Calculated properties

| compound | symmetry | functional | remark | result |
|---|---|---|---|---|
| rhombohedral lithium hexafluorogallate | R3 | r²SCAN | - | theoretical least direct gap 7.92 eV |
| orthorhombic InGaGeS | I2₁2₁2₁ | HSE06 | - | theoretical least direct gap 0.94 eV; theoretical band gap with spin-orbit coupling 0.87 eV |
| orthorhombic MgSiAsP | I2₁2₁2₁ | HSE06 | - | theoretical least direct gap 1.89 eV |
| monoclinic Ge₂Te₃ | C2/m | HSE06 | - | theoretical least direct gap 1.43 eV |
| orthorhombic LaSbS₃ | Pnma | HSE06 | - | theoretical least direct gap 1.70 eV; theoretical band gap with spin-orbit coupling 1.55 eV |
| trigonal CdPdTeO₆ | P-31c | HSE06 | - | theoretical least direct gap 3.38 eV |
| Nd4Cu2O7 | C2/m | HSE06 | 4f levels left out | theoretical least direct gap 3.54 eV |
| VTe2I2 | C2/m | HSE06 | - | theoretical least direct gap 1.35 eV |